Within r2SCAN shifted to the HSE06 gap, AlAm3O6 [Cmc2_1] is found to have a direct absorption onset at α = 1 μm⁻¹ of 2.77 eV, a calculated onset–gap separation (E_onset − E_gap) of 0.14 eV, a direct absorption onset at α = 10 μm⁻¹ of 2.87 eV, an α_direct at λ = 589 nm of 0.00 per μm and an ideal solar conversion efficiency of a 0.5 micron thick PV cell without phonon-assisted absorption of 7.0 %.

C14H14Br2O2Se [P-1] was studied in r2SCAN+rVV10 shifted to the HSE06 gap, where its direct absorption onset at α = 1 μm⁻¹ equals 2.97 eV, its calculated onset–gap separation (E_onset − E_gap) equals 0.01 eV, its direct absorption onset at α = 10 μm⁻¹ equals 3.06 eV, its α_direct at λ = 589 nm equals 0.00 per μm and its ideal solar conversion efficiency of a 0.5 micron thick PV cell without phonon-assisted absorption equals 4.9 %.

Rb2H4TeO6 [C2/c] was studied in r2SCAN+rVV10 shifted to the HSE06 gap, where its direct absorption onset at α = 1 μm⁻¹ equals 5.15 eV, its calculated onset–gap separation (E_onset − E_gap) equals 0.37 eV, its direct absorption onset at α = 10 μm⁻¹ equals 6.17 eV, its α_direct at λ = 589 nm equals 0.00 per μm and its ideal solar conversion efficiency of a 0.5 micron thick PV cell without phonon-assisted absorption equals 0.0 %.

Within r2SCAN shifted to the HSE06 gap, NaCdGaF6 [P-31c] is found to have a direct absorption onset at α = 1 μm⁻¹ of 6.99 eV, a calculated onset–gap separation (E_onset − E_gap) of 0.32 eV, a direct absorption onset at α = 10 μm⁻¹ of 7.74 eV, an α_direct at λ = 589 nm of 0.00 per μm and an ideal solar conversion efficiency of a 0.5 micron thick PV cell without phonon-assisted absorption of 0.0 %.

C10H18O5 [C2] was studied in r2SCAN+rVV10 shifted to the HSE06 gap, where its direct absorption onset at α = 1 μm⁻¹ equals 7.28 eV, its calculated onset–gap separation (E_onset − E_gap) equals 0.57 eV, its direct absorption onset at α = 10 μm⁻¹ equals 7.99 eV, its α_direct at λ = 589 nm equals 0.00 per μm and its ideal solar conversion efficiency of a 0.5 micron thick PV cell without phonon-assisted absorption equals 0.0 %.

Within r2SCAN+rVV10 shifted to the HSE06 gap, K3I2Br [Immm] is found to have a direct absorption onset at α = 1 μm⁻¹ of 5.10 eV, a calculated onset–gap separation (E_onset − E_gap) of 0.09 eV, a direct absorption onset at α = 10 μm⁻¹ of 6.03 eV, an α_direct at λ = 589 nm of 0.00 per μm and an ideal solar conversion efficiency of a 0.5 micron thick PV cell without phonon-assisted absorption of 0.0 %.

Within r2SCAN shifted to the HSE06 gap, LiYOSe [P4/nmm] is found to have a direct absorption onset at α = 1 μm⁻¹ of 4.35 eV, a calculated onset–gap separation (E_onset − E_gap) of 0.82 eV, a direct absorption onset at α = 10 μm⁻¹ of 4.48 eV, an α_direct at λ = 589 nm of 0.00 per μm and an ideal solar conversion efficiency of a 0.5 micron thick PV cell without phonon-assisted absorption of 0.0 %.

C8H14O10 [P2_1/c] was studied in r2SCAN+rVV10 shifted to the HSE06 gap, where its direct absorption onset at α = 1 μm⁻¹ equals 6.72 eV, its calculated onset–gap separation (E_onset − E_gap) equals 0.04 eV, its direct absorption onset at α = 10 μm⁻¹ equals 7.63 eV, its α_direct at λ = 589 nm equals 0.00 per μm and its ideal solar conversion efficiency of a 0.5 micron thick PV cell without phonon-assisted absorption equals 0.0 %.